Within r²SCAN, Sc4CoCu2 (Cmmm, No. 65) is found to have a ⟨V_Bader⟩(Sc) of 13.0 Å³, a ⟨V_Bader⟩(Co) of 26.3 Å³ and a ⟨V_Bader⟩(Cu) of 25.3 Å³.